r2SCAN gives a (210)-oriented surface of La2SnO (No. 62) a r2SCAN-calculated energy of nondissociative adsorption of N2 of -1.01 eV.